With r²SCAN+rVV10, we obtain for C6H6IN in P3_2 an average Bader volume of C of 10.9 Å3, an average Bader volume of H of 5.8 Å3, an average Bader volume of N of 15.4 Å3 and an average Bader volume of I of 43.7 Å3. With r²SCAN, we obtain for Sc5BSe4 in I4/m an average Bader volume of Sc of 11.3 Å3, an average Bader volume of B of 23.3 Å3 and an average Bader volume of Se of 28.8 Å3. Calculations on Zr2Pt4Zn3 in C2/m with r²SCAN yield an average Bader volume of Zr of 12.4 Å3, an average Bader volume of Pt of 20.5 Å3 and an average Bader volume of Zn of 12.3 Å3. Calculations on Eu2MgReO6 in P2_1/c with r²SCAN yield an average Bader volume of Eu of 15.8 Å3, an average Bader volume of Mg of 4.4 Å3, an average Bader volume of Re of 9.8 Å3 and an average Bader volume of O of 12.5 Å3.